Simulation summary

surface-hydroxylated m-HfO2(-111) (2.3 OH_t and 2.3 OH_br per nm²), C atom (bonded to 2 H and 2 F) of intact adsorbed CH2F2, 0.76 nm⁻² coverage; PBEsol ΔSCF on r2SCAN+rVV10 geometries (remark: its lab check passed, but had no case like this; less sure, as electrons probably drifted into a level that the hole pulls down); core-level C 1s binding energy (from the vacuum level of the adsorbate-free surface, calibrated to one measured line): 294.95 eV
low-cristobalite SiO2 (101) facet terminated by single silanols at 4.9/nm², C atom (in C4H10AlO3; bonded to 3 H and C; one of 2 alike) of the adsorbed product of the step O-AlEt2* + O3 → O-AlEt(OOOEt)* (earlier: AlEt3 monomer binds at O-H and loses Et as C2H6), 0.61 nm⁻² coverage; PBEsol ΔSCF on r2SCAN+rVV10 geometries (remark: its lab check passed, but had no case like this; the product may have lower forms); core-level C 1s binding energy (from the vacuum level of the adsorbate-free surface, calibrated to one measured line): 289.92 eV
hydroxylated α-Al2O3(0001), with 15.3 bridging OH per nm², C atom (in a molecule with no bond to the surface; bonded to 2 H, C and Si) of intact adsorbed (3-aminopropyl)triethoxysilane, coverage 0.73 per nm²; HSE06 ΔSCF on r2SCAN+rVV10 geometries (remark: its lab check passed, but had no case like this); core-level C 1s binding energy (from the vacuum level of the adsorbate-free surface, calibrated to one measured line): 289.04 eV